Simulation summary

Q: What does harmonic transition-state theory on r2SCAN+rVV10//rev-vdW-DF2 give for HCOOH(ads) → HCOO(ads) + H(ads) on Ru(0001) at a CH2CHCHCH2 precoverage of 2.0 nm⁻² (cell cross-section 1.02 nm^2) (remark: the same calculation in rev-vdW-DF2 missed its lab check on clean surfaces' barriers; any barrier to entering the layer is left out)?
A: The log10 of the probability of reaction per impinging gas molecule at 300 °C, provided the layer does not block it is 0.0.

Q: What does harmonic transition-state theory on optB88-vdW//rev-vdW-DF2 give for CH3CH2I* dissociation to CH2CH2I* and H* on the PhEt-covered Mo(110) surface (1.7 PhEt/nm²) (1.75 nm² cell, PhEt: ethylbenzene) (remark: the same calculation in rev-vdW-DF2 missed its lab check on clean surfaces' barriers; the layer rearranges into a higher form than its reference, and a lower one may exist; the search may have missed a lower arrangement of the layer; any barrier to entering the layer is left out; the saddle is mainly another motion than the bond's breaking; may be too fast, as any rise to the separated fragments isn't counted; a reactant or product has no intact minimum; further bonds break past the saddle)?
A: The log10 of the probability of reaction per impinging gas molecule at 300 °C, provided the layer does not block it is 0.0.